DFT results

- Ag3Fe (space group Pm-3m): r2SCAN (remark: not the ground state) density of states within about 0.4 eV of the Fermi level 0.950 states/eV per atom, spin polarisation near the Fermi level -71.87 %, largest spin moment on one atom 3.088 μB
- IrCu (space group P4/mmm): TPSS density of states within about 0.4 eV of the Fermi level 1.350 states/eV per atom
- Fe4CaSrAs4 (space group Cmmm): LDA density of states within about 0.4 eV of the Fermi level 0.653 states/eV per atom, shear modulus (Hill average) 59.56 GPa, Young's modulus (Hill average) 148.0 GPa, highest zone-centre vibration of the computed cell 338.1 cm⁻¹, energy of mixing from SrFe2As2 and CaFe2As2 in the I4/mmm structure 9.620 meV/atom, Poisson's ratio (Hill average) 0.243
- Mo6SiGe (space group Pm-3): PBEsol density of states within about 0.4 eV of the Fermi level 0.492 states/eV per atom, shear modulus (Hill average) 133.7 GPa, Young's modulus (Hill average) 343.1 GPa, highest zone-centre vibration of the computed cell 321.9 cm⁻¹, energy of mixing from Mo3Si and Mo3Ge in the Pm-3n structure 1.619 meV/atom, Poisson's ratio (Hill average) 0.283